Simulation summary

hydroxylated (-111) face of monoclinic-phase HfO2 bearing 2.3 terminal and 2.3 bridging OH groups per square nanometer, surface Hf atom (bonded to 6 O and H; 1.9 Å below the adsorbate-free surface's top heavy atom; one of 2 alike) beside reacted B2H6 (rearranged), adsorbate coverage of 0.76 per nm² / r2SCAN+rVV10 (remark: other products may be lower) / shortest Hf-O bond distance 2.00 Å / distance from Hf to its farthest bonded O neighbor 2.26 Å / bonded Hf–H distance 2.32 Å